Simulation summary

formula, system, theory, remark, result
the aqueous reaction HF + SiH2(OH)(SiH3) → SiH2F(SiH3) + H2O, "undissociated molecules at 1 mol/L in pure water, no explicit solvent", ωB97M-V/C-PCM//B3LYP-D4, checked against only a few measurements, Gibbs free energy of reaction at 25 °C -29.2 kJ/mol
the aqueous reaction H4F2O3Si3 (SMILES F[Si]1(F)O[SiH2]O[SiH2]O1) + H2O → SiF2(OH)(OSiH2OSiH2OH), "undissociated molecules at 1 mol/L in pure water, no explicit solvent", ωB97M-V/SMD//B3LYP-D4, checked against only a few measurements, Gibbs free energy of reaction at 25 °C 3.9 kJ/mol; electronic energy difference ΔE_el (products minus reactants) -21.5 kJ/mol
the aqueous reaction H2O2 + GeH2(OH)(GeH3) → H2O + GeH2(OH)(OGeH3), "undissociated molecules at 1 mol/L in pure water, no explicit solvent", LC-ωPBE-D3(BJ)/SMD//B3LYP-D4, checked against only a few measurements, Gibbs free energy of reaction at 25 °C -369.0 kJ/mol
the aqueous reaction H2O + SiH(OH)2(SiH3) → SiH(OH)3 + SiH4, "undissociated molecules at 1 mol/L in pure water, no explicit solvent", ωB97M-V/SMD//B3LYP-D4, checked against only a few measurements, Gibbs free energy of reaction at 25 °C -132.4 kJ/mol; electronic energy difference ΔE_el (products minus reactants) -118.3 kJ/mol
aqueous [BF(OH)3]⁻ → [B(OH)4]⁻ conversion by H2O with release of HF, "purely implicit solvation in pure water, undissociated molecules at 1 M", PBE0-D3(BJ)/SMD//B3LYP-D4, "ωB97M-V favors borates' fluorination far too much, to judge by measurements; the continuum hydrates HF too weakly", Gibbs free energy of reaction at 25 °C 55.5 kJ/mol
the aqueous reaction HF + SiF3(SiH2OH) → SiHF3 + SiH2F(OH), "undissociated molecules at 1 mol/L in pure water, no explicit solvent", ωB97M-V/SMD//B3LYP-D4, checked against only a few measurements; the continuum hydrates HF too weakly, Gibbs free energy of reaction at 25 °C -162.9 kJ/mol; electronic energy difference ΔE_el (products minus reactants) -156.6 kJ/mol
formation of Zr(OH)3(OP(O)(OH)2) and Si(OH)4 from Zr(OH)3(OSi(OH)3) and H3PO4 in water, "purely implicit solvation in pure water, undissociated molecules at 1 M", ωB97M-V/C-PCM//B3LYP-D4, checked against only a few measurements, Gibbs free energy of reaction at 25 °C 2.7 kJ/mol
solution reaction NH3 + Si(OH)3(OB(OH)2) → B(OH)2(NH2) + Si(OH)4 (solvent: water), "purely implicit solvation in pure water, undissociated molecules at 1 M", ωB97M-V/C-PCM//B3LYP-D4, checked against only a few measurements, Gibbs free energy of reaction at 25 °C 23.4 kJ/mol